CuIr₂Zn [C2/m, #12]; PBEsol+SOC; DOS near E_F (about ±0.2 eV) 0.719 states/eV per atom
MoNbSeTe₃ [P3m1, #156], +3% biaxial strain in (0001), no Poisson relaxation; rVV10 (remark: doubtful: two programs disagree under rVV10); DOS near E_F (about ±0.2 eV) 0.450 states/eV per atom
Ga₅Ti₃ [Pmmm, #47]; LDA+SOC; DOS near E_F (about ±0.2 eV) 0.533 states/eV per atom
CaF2-type iron disilicide, (001) plane strained biaxially by +2.4%; MS-PBEl; DOS near E_F (about ±0.2 eV) 0.859 states/eV per atom; Fermi-surface average of v_F 4.141 10⁵ m/s; total energy per atom referenced to zero strain 6.259 meV/atom; average in-plane stress (tensile positive) 3.611 GPa
AlTiZn [P6̄m2, #187], fixed TiZnGa cell; LDA (VWN); DOS near E_F (about ±0.2 eV) 0.465 states/eV per atom; Fermi-surface average of v_F 3.484 10⁵ m/s
IrSi₂Ti [Pmn2₁, #31]; DFT-LDA; DOS near E_F (about ±0.2 eV) 0.530 states/eV per atom
CHf₂N₂Ta₂ [Imm2, #44]; r²SCAN+SOC; DOS near E_F (about ±0.2 eV) 0.326 states/eV per atom
B₂FeMn [Amm2, #38]; DFT (PBEsol); DOS near E_F (about ±0.2 eV) 0.561 states/eV per atom; Fermi-surface average of v_F 2.919 10⁵ m/s; degree of spin polarisation around E_F -30.18 %; max. atomic spin moment m_s 1.594 μ_B